Computed values

We ran LDA on the (010) facet of In₅P₂Sb₃ in Immm (11.5 Å thick film) and found that its density of states within about 0.2 eV of the Fermi level is 0.397 states/eV per atom.
When the (100) facet of Co₂La₂Mg in P4/mbm (10.9 Å thick film) is calculated with rVV10, the density of states within about 0.2 eV of the Fermi level is 0.805 states/eV per atom.
We ran r2SCAN on the (100) facet of GeYZr in P4/nmm (16.5 Å thick film) and found that its density of states within about 0.2 eV of the Fermi level is 0.906 states/eV per atom.
When the (010) facet of B₂GdRu₂ in Fddd (8.9 Å thick film) is calculated with optPBE-vdW, the density of states within about 0.2 eV of the Fermi level is 0.593 states/eV per atom, the spin polarisation near the Fermi level is -3.50 % and the largest spin moment on one atom is 6.754 μB.
When the (001) surface of Ba2NiO4 in I4/mmm (19.3 Å film) is calculated with HSE06 (remark: doubtful: the average over energy may be far from the value at the Fermi level itself, and can even change the other way), the density of states within about 0.2 eV of the Fermi level is 0.330 states/eV per atom.
We ran r2SCAN+SOC on the (010) facet of FN₅Y₆ in C2/m (10.3 Å thick film) and found that its density of states within about 0.2 eV of the Fermi level is 0.200 states/eV per atom.
We ran PBEsol on C₂Hf₂NZr in P3̄m1 and found that its density of states within about 0.2 eV of the Fermi level is 0.165 states/eV per atom.
When Ti2WAl in Fm-3m is calculated with r2SCAN-L, the density of states within about 0.2 eV of the Fermi level is 0.685 states/eV per atom and the mean Fermi velocity is 3.156 10⁵ m/s.
When the (112̄0) facet of Au₃CaZn₃ in P6₃/m (8.3 Å thick film) is calculated with HSEsol (remark: doubtful), the density of states within about 0.2 eV of the Fermi level is 0.271 states/eV per atom.
We ran HSEsol on the (101) facet of Ir₅W₄Zn in P4/mmm (11.0 Å thick film) and found that its density of states within about 0.2 eV of the Fermi level is 0.518 states/eV per atom.
When the (010) facet of Sc₃Se₂Si in C2/c (11.4 Å thick film) is calculated with r2SCAN+SOC, the density of states within about 0.2 eV of the Fermi level is 0.540 states/eV per atom.
We ran rev-vdW-DF2 on the (101) facet of CuSr₂ in I4/mcm (10.3 Å thick film) and found that its density of states within about 0.2 eV of the Fermi level is 0.796 states/eV per atom.
We ran r2SCAN-L on La2Rh2Pd in P4/mbm and found that its density of states within about 0.2 eV of the Fermi level is 0.455 states/eV per atom.
We ran HSE06 on Co₃Hf₂Sc₂ in R3̄m and found that its density of states within about 0.2 eV of the Fermi level is 0.261 states/eV per atom.
We ran r2SCAN on C₂SiW in R3m and found that its density of states within about 0.2 eV of the Fermi level is 0.391 states/eV per atom and its mean Fermi velocity is 3.485 10⁵ m/s.
We ran r2SCAN on the (112̄0) facet of RhSr₂Zn in R3m (4.3 Å thick film) (remark: doubtful) and found that its density of states within about 0.2 eV of the Fermi level is 0.718 states/eV per atom.